We ran rev-vdW-DF2 on layer of Cl adatoms on the (111) surface of Cu (0.9 nm² cell) and found that its work function at a coverage of 5.5 per nm² is 5.56 eV, its mean Bader charge per adsorbate at 5.5 per nm² is -0.48 e, its work function at a coverage of 6.7 per nm² is 5.69 eV, its mean Bader charge per adsorbate at 6.7 per nm² is -0.47 e, its work function at a coverage of 7.8 per nm² is 5.87 eV and its mean Bader charge per adsorbate at 7.8 per nm² is -0.46 e.